formula & space group & case & theory & result \\
\hline
HgPbMn2Te4 & C2/m & on the lattice of HgPbZn2Te4 & PBEsol+DMFT & largest lasting moment of a d shell in the paramagnet 4.166 μB; largest instantaneous moment of a d shell 4.233 μB \\
hematophanite (Pb$_4$Fe$_3$O$_8$Cl) & - & at 3 GPa & PBEsol+DMFT & largest lasting moment of a d shell in the paramagnet 4.670 μB; largest instantaneous moment of a d shell 4.701 μB \\
cubic Laves phase YCo$_2$ & Fd-3m, No. 227 & +0.8% biaxial strain in the (111) plane & PBEsol+DMFT & largest lasting moment of a d shell in the paramagnet 0.357 μB; largest instantaneous moment of a d shell 1.489 μB; mass enhancement of the quasiparticles 1.641 \\
Fe$_3$Pt & P4/mmm, No. 123 & - & PBEsol+DMFT & largest lasting moment of a d shell in the paramagnet 2.269 μB; largest instantaneous moment of a d shell 2.613 μB \\